Computed values

Compound	Space group	Method	Magnetic moment per atom [μB per atom]
double perovskite Ba2ZnMoO6	-	r2SCAN+U	0.00
ZnAl5	P63/mmc	r²SCAN	0.00
Be3WN4	P-43m	HSE	0.00
Ba5Ca2Rh3	Cmc21	r²SCAN	0.00
K4MgP14	P2/c	LAK	0.00
Ag2HgSiTe4	Pmn21	r²SCAN	0.00
Ta3O2	P4/mmm	r²SCAN	0.00
MgAl14O18(NO3)2(OH)6	P-1	r2SCAN+rVV10	0.00
Ta2ZnC	P63/mmc	r²SCAN	0.00
Ag3Ru4Te8SBr	P21	r2SCAN+rVV10	0.00
ZrNH	P-62m	r²SCAN	0.00
LiGa4GeO8	R3m	r²SCAN	0.00
Sc4Ti3O12	P-1	r²SCAN	0.00
LiIn4AlS8	F-43m	r²SCAN	0.00
Pd2Si	P-62m	r²SCAN	0.00
BeSi2O5	Pnma	r²SCAN	0.00
LuSe2	Immm	vdW-DF-cx	0.00
Cs3BiTe3	P213	r2SCAN+rVV10	0.00
CdTa2N4	Fd-3m	r²SCAN	0.00
Ca12Se3F20	C2/m	r²SCAN	0.00
Nb6RhAl	Pm-3	r²SCAN	0.00
Tl2Zn3S4	Ibam	r²SCAN	0.00
Li2ZnGa2O5	Cmc21	HSE	0.00
CsGa11Sb12	C2	r2SCAN+rVV10	0.00
Sr4TiTa3O12	Im-3m	r2SCANh	0.00
orthorhombic Ba2SiO4	Pnma	r²SCAN	0.00
CsAgIn2Te4	C2/c	r²SCAN	0.00
CdZnP4	Pna21	HSEsol	0.00
delafossite CuNbN2	-	r²SCAN	0.00
Pd2PtP4S2	P21/c	r2SCAN+rVV10	0.00
ScTaCN	P4/nmm	r²SCAN	0.00
PoO3	R-3c	r²SCAN	0.00